First-principles data

Q: What does PET-MAD-S 1.6 (machine-learned potential) give for NbWHfC₃ (P3m1) (remark: without LO-TO splitting)?
A: The highest-frequency Γ mode without LO–TO splitting is 721 1/cm.

Task: estimate the LDA result for Cd₂Zn₂S₃Te (R3m) (remark: without LO-TO splitting).
Answer: highest-frequency Γ mode without LO–TO splitting 338 1/cm

Task: estimate the PBEsol result for CaIn₂SnO₆ (R3) (at 6 GPa) (remark: without LO-TO splitting).
Answer: highest-frequency Γ mode without LO–TO splitting 627 1/cm

Q: What does Stillinger-Weber (force field) give for CdHgZn2Se4 (P3m1) (remark: without LO-TO splitting)?
A: The highest-frequency Γ mode without LO–TO splitting is 321 1/cm.

Task: estimate the PET-MAD-S 1.6 (machine-learned potential) result for Cs₅F₄Cl (C2/m) (remark: without LO-TO splitting).
Answer: highest-frequency Γ mode without LO–TO splitting 204 1/cm

Task: estimate the HSE06 result for Pd6CuAu2Zn3 (Cmmm) (remark: without LO-TO splitting).
Answer: highest-frequency Γ mode without LO–TO splitting 215 1/cm

Task: estimate the rVV10 result for BiSb₃S₆ (Cm) (at 0.5 GPa) (remark: without LO-TO splitting).
Answer: highest-frequency Γ mode without LO–TO splitting 275 1/cm

Task: estimate the r2SCAN result for TiAuGa (F-43m) (on the lattice of HfAuGa) (remark: without LO-TO splitting).
Answer: highest-frequency Γ mode without LO–TO splitting 190 1/cm